Nb<sub>2</sub>Ru (space group P-3m1, #164), at a pressure of 4 GPa; r2SCAN; relative change in volume ΔV/V<sub>0</sub> -1.676 %
Ru<sub>2</sub>Al<sub>3</sub> (space group P-3m1, #164); MACE-MPA-0 (machine-learned potential); softest optical mode frequency at q = 0 (negative if unstable) 111.9 1/cm
Hf<sub>4</sub>N<sub>4</sub>SO (space group Cmmm, #65); AK13 (remark: doubtful); effective mass of electrons 0.39 m_e
NaTe (space group Pbam, #55); r2SCAN; density 4.324 g cm⁻³; mean nearest-neighbour (NN) spacing 3.055 Å; cell length a 4.824 Å; cell parameter along the b axis 10.82 Å; lattice parameter c 4.430 Å; average distance from the Na site to its 11 nearest neighbors 3.422 Å
AlBiO3 (space group C2/m), -1% biaxial strain in the (001) plane; HSE06; theoretical minimum direct band gap 4.154 eV; elastic strain energy 1.304 meV/atom; average in-plane stress (σ<sub>xx</sub> + σ<sub>yy</sub>)/2 (tensile > 0) -1.666 GPa
Ca4PCl5 (space group C2/m); HSE06; incompressibility 22 GPa
VNiIrPt (space group Pmmm, #47); PBEsol; ΔH<sub>f</sub> -0.38 eV per atom
CsNbO<sub>3</sub> (space group R3m, #160); PBEsol; density 6.143 g cm⁻³; mean nearest-neighbour (NN) spacing 2.069 Å; cell length a 5.926 Å; lattice parameter c 7.301 Å; average distance from the Cs site to its 12 nearest neighbors 2.974 Å
CaCuAl (space group P4/nmm, #129); PBEsol; DOS near E<sub>F</sub> (about ±0.2 eV) 0.516 states/eV per atom; G<sub>Hill</sub> 30.46 GPa; Young's modulus (Voigt–Reuss–Hill average) 76.36 GPa; elastic modulus C<sub>11</sub> 102.1 GPa; elastic modulus C<sub>12</sub> 26.50 GPa; elastic modulus C<sub>13</sub> 38.14 GPa
YPd<sub>2</sub>Al<sub>3</sub> (space group P6/mmm, #191), ε<sub>biax</sub> = +3% in the (10-10) plane, all other strains zero; HISS (remark: without LO-TO splitting); highest phonon wavenumber at q = 0 (without LO–TO splitting) 407 1/cm
Zr4N3 (space group Cmmm), on the lattice of Ti4N3; r2SCAN; mean nearest-neighbour (NN) spacing 2.107 Å; avg. 1NN shell distance (Zr site) 2.111 Å
Pt<sub>2</sub>S<sub>2</sub>SeTe (space group Pm, #6); r²SCAN+D3(BJ); shortest S–neighbor distance in the first coordination shell 2.439 Å; longest S–neighbour distance in the first coordination sphere 2.481 Å
CsTlLi<sub>2</sub>Sn<sub>2</sub>S<sub>4</sub> (space group Cm, #8); LDA; theoretical minimum direct band gap 1.103 eV
Sr<sub>2</sub>Al<sub>3</sub>Ge (space group P-6m2, #187); revTPSS; DOS near E<sub>F</sub> (about ±0.2 eV) 0.477 states/eV per atom
Sc<sub>2</sub>HfIr<sub>2</sub> (space group P-3m1, #164); TM; ΔH<sub>f</sub> -0.74 eV per atom
Ba3SrNb2O9 (space group P-3m1), -1.5% biaxial strain in the (10-10) plane; r²SCAN+D3(BJ)+SOC; elastic strain energy 4.071 meV/atom; average in-plane stress (σ<sub>xx</sub> + σ<sub>yy</sub>)/2 (tensile > 0) -2.853 GPa
antifluorite Mg<sub>2</sub>Si, uniaxial strain ∥ [111]: +2%; vdW-DF3-opt2; elastic strain energy 2.683 meV/atom; uniaxial stress (tension positive) 2.022 GPa
La<sub>3</sub>As<sub>2</sub>S (space group P-3m1, #164); revTPSS; theoretical E<sub>g</sub> 0.00 eV
Co<sub>2</sub>ZnSn (space group Fm-3m, #225); r2SCAN (remark: without LO-TO splitting); highest phonon wavenumber at q = 0 (without LO–TO splitting) 229 1/cm
Mg2Cd3Se2S3 (space group Cm); PET-OMat-S (machine-learned potential); isotropic aggregate V<sub>S</sub> 2.061 km/s; elastic Debye temperature θ<sub>D</sub> 231.7 K
ZrTiPt<sub>2</sub>Si<sub>2</sub> (space group P-4m2, #115), ε<sub>biax</sub> = -4.5% in the (001) plane, all other strains zero; LAK; elastic strain energy 94.42 meV/atom; average in-plane stress (σ<sub>xx</sub> + σ<sub>yy</sub>)/2 (tensile > 0) -20.30 GPa
Ti<sub>6</sub>PtAu (space group Pm-3, #200); PET-MAD-S 1.6 (machine-learned potential); volume per atom 16.2 Å³ per atom
Au3Ag3Sn2 (space group P-6m2), on the lattice of Ni3Ag3Sn2; r2SCAN; DOS near E<sub>F</sub> (about ±0.2 eV) 0.218 states/eV per atom
Ta3TiCo2 (space group Fmm2); HSE06; DOS near E<sub>F</sub> (about ±0.4 eV) 0.652 states/eV per atom
Ba4P2O (space group Cmce), +0.5% biaxial strain in the (001) plane; PET-MAD-S 1.6 (machine-learned potential); volume per atom 32.0 Å³ per atom
CaNi<sub>2</sub>Al (space group R-3m, #166); PBEsol; elastic modulus C<sub>13</sub> 25.46 GPa; elastic modulus C<sub>33</sub> 92.73 GPa; elastic modulus C<sub>44</sub> 20.71 GPa; isotropically averaged Drude plasma energy 5.272 eV; ab-plane unscreened plasma frequency 6.103 eV; c-axis Drude plasma frequency 2.980 eV
Zr<sub>2</sub>MoPt (space group Fm-3m, #225); LAK; DOS near E<sub>F</sub> (about ±0.2 eV) 0.360 states/eV per atom; ⟨v<sub>F</sub>⟩ 4.084 10⁵ m/s
MgTl<sub>2</sub>SiTe<sub>4</sub> (space group I-42m, #121), uniaxial strain ∥ [100]: -1.5%; AM05; elastic strain energy 0.550 meV/atom; uniaxial stress (tension positive) -0.371 GPa
GeSe<sub>2</sub> (space group I-42d, #122), (110) biaxial strain, ε = +3%; r2SCAN; elastic strain energy 5.887 meV/atom; average in-plane stress (σ<sub>xx</sub> + σ<sub>yy</sub>)/2 (tensile > 0) 1.116 GPa
W<sub>2</sub>Zr<sub>2</sub>S<sub>7</sub>Se (space group P3m1, #156); r²SCAN+D3(BJ); density 5.802 g cm⁻³; mean nearest-neighbour (NN) spacing 2.497 Å; cell length a 3.366 Å; lattice parameter c 24.89 Å; average distance from the Zr site to its 6 nearest neighbors 2.553 Å
Ca2Cu3Si (space group R-3m); r2SCAN; product of resistivity and electron mean free path along the c direction 9.946 10⁻¹⁶ Ω m²
Ga<sub>4</sub>InN<sub>5</sub> (space group Immm, #71); PBEsol; isotropic aggregate V<sub>S</sub> 4.132 km/s; elastic Debye temperature θ<sub>D</sub> 632.3 K